Task: estimate the PET-OMAD-S (machine-learned potential) result for HgZn$_4$Te$_3$S$_2$ (P1).
Answer: G$_{VRH}$ 23.66 GPa, E$_{VRH}$ 62.03 GPa, highest Gamma-point phonon wavenumber of the calculated cell 295.2 cm^-1, alloy formation enthalpy from the I-4 parent compounds HgZn$_4$S$_5$ and HgZn$_4$Te$_5$ 25.45 meV per atom, VRH Poisson's ratio 0.311 and longitudinal sound speed in the polycrystalline material 3.792 km/s

Q: What does MS2 give for HfTa$_2$C$_3$ (Immm)?
A: The theoretical VBM–CBM gap is 0.00 eV.

Task: estimate the r2SCAN meta-GGA result for SbGaPAs (R3m).
Answer: atomic volume 28.3 Å³/atom

Q: What does GFN1-xTB (tight binding) give for InB$_4$N$_5$ (Imm2) (at p = 1.5 GPa) (remark: doubtful: it relaxed to a cell whose proportions differ from the given one's by over 8%)?
A: The atomic volume is 7.7 Å³/atom.

Q: What does HISS give for Ga$_3$Al$_2$N$_4$P (Cm) ((010)-plane biaxial strain: +1%)?
A: The theoretical E$_g$ (direct) is 1.894 eV, the energy difference ΔE with respect to the unstrained lattice is 3.016 meV per atom and the mean in-plane stress (negative in compression) is 3.928 GPa.

Task: estimate the DFT (PBEsol) result for BaZnCu (P-6m2) (at the lattice parameters of BaAuCu).
Answer: ρ × λ parallel to the c axis 15.43 10⁻¹⁶ Ω m²

Task: estimate the DFT (PBEsol) result for CsKSe (C2/m) (at the lattice parameters of CsTlSe) (remark: without LO-TO splitting).
Answer: top zone-centre optical mode 168 cm^-1

Task: estimate the TPSS result for Nowotny–Juza lithium zinc phosphide.
Answer: theoretical E$_g$ (direct) 1.715 eV

Q: What does optB86b-vdW give for Ni$_4$AlGe$_3$ (Im-3m)?
A: The atomic volume is 12.5 Å³/atom.

Q: What does r2SCAN meta-GGA give for InAlGa₂P₄ (Pmm2)?
A: The mean nearest-neighbour (NN) distance of aluminum for a coordination number of 4 is 2.373 Å.

Q: What does HSE06 hybrid DFT give for BaInBi (P3m1)?
A: The CBM effective mass is 0.18 m0.

Q: What does HSEsol+SOC give for InGa$_3$P$_3$Sb (P3m1) ((11-20)-plane biaxial strain: -0.8%) (remark: doubtful: so small a gap may close between the k-points)?
A: The theoretical VBM–CBM gap is 0.10 eV.

Q: What does PET-MAD-S 1.6 (machine-learned potential) give for HfZrBi$_2$S$_2$ (Imm2)?
A: The E$_{form}$ is -0.91 eV atom⁻¹.

Task: estimate the r2SCAN+D3(BJ) result for Zr$_3$Ti$_3$Ge$_2$As (P-62m) ((0001)-plane biaxial strain: -1%).
Answer: electronic density of states near the Fermi level (within about 0.2 eV) 0.340 states/eV per atom, energy difference ΔE with respect to the unstrained lattice 2.433 meV per atom and mean in-plane stress (negative in compression) -2.232 GPa

Q: What does DFT-LDA give for La$_4$CSeS$_2$ (P2/m) (remark: doubtful: it includes the strain energy of another functional's geometry)?
A: The E$_{form}$ is -1.64 eV atom⁻¹.

Task: estimate the PBE0-1/3 result for Cs$_3$TaO$_2$S$_2$ (Imm2) (at the lattice parameters of Cs$_3$VO$_2$S$_2$).
Answer: theoretical VBM–CBM gap 5.53 eV

Task: estimate the HSE03 result for SrLa$_2$Ag (P4mm).
Answer: theoretical VBM–CBM gap 0.00 eV

Q: What does DFT (PBEsol) give for Ga$_4$P$_2$AsSb (I-4)?
A: The E$_{form}$ is -0.28 eV atom⁻¹.

Q: What does HSE06 hybrid DFT give for Ni$_3$In (Pm-3m) (-2.4% strain applied along the [001] axis)?
A: The electronic density of states near the Fermi level (within about 0.2 eV) is 0.320 states/eV per atom, the degree of spin polarisation around E$_F$ is -4.82 %, the largest single-site spin moment (m$_{max}$) is 0.627 Bohr magnetons, the energy difference ΔE with respect to the unstrained lattice is 1.630 meV per atom and the tension-positive uniaxial stress is -1.325 GPa.

Task: estimate the DD-RSH-CAM result for Pb$_3$SrNb$_2$O$_9$ (P-3m1) (at the lattice parameters of Ba$_3$SrNb$_2$O$_9$).
Answer: theoretical E$_g$ (direct) 4.808 eV

Q: What does rVV10 give for As$_4$Se$_4$I$_3$Br (Cm)?
A: The atomic volume is 30.2 Å³/atom.

Task: estimate the r2SCAN meta-GGA result for WC-type vanadium mononitride (P-6m2).
Answer: ρ × λ parallel to the c axis 79.28 10⁻¹⁶ Ω m²

Task: estimate the rev-vdW-DF2 result for CaZr2Co2 (I4/mmm).
Answer: E$_{form}$ -0.13 eV atom⁻¹

Task: estimate the PBEsol+U result for BeCd$_3$STe$_3$ (R3m).
Answer: atomic volume 28.7 Å³/atom